{"compound": "C4SiTi6", "space_group": "P63/mmc", "method": "r²SCAN", "shear elastic modulus [GPa]": 91.5, "Young modulus [GPa]": 235}
{"compound": "UO3", "space_group": "Pm-3m", "method": "r2SCAN+U", "shear elastic modulus [GPa]": 67, "Young modulus [GPa]": 176}
{"compound": "O5Ti2Tl2", "space_group": "C2/m", "method": "r²SCAN", "shear elastic modulus [GPa]": 23, "Young modulus [GPa]": 63}
{"compound": "SiTi5", "space_group": "R32", "method": "r²SCAN", "shear elastic modulus [GPa]": 53, "Young modulus [GPa]": 140}
{"compound": "AlCu2GaO4", "space_group": "P2/m", "method": "r2SCAN+rVV10", "shear elastic modulus [GPa]": 77, "Young modulus [GPa]": 202}
{"compound": "AlFeZr", "space_group": "Amm2", "method": "r²SCAN", "shear elastic modulus [GPa]": 78, "Young modulus [GPa]": 193}
{"compound": "BiDy5Hg2", "space_group": "I4/mcm", "method": "r²SCAN", "shear elastic modulus [GPa]": 33, "Young modulus [GPa]": 85}
{"compound": "AcNi2Ge", "space_group": "R-3m", "method": "r²SCAN", "shear elastic modulus [GPa]": 30, "Young modulus [GPa]": 82}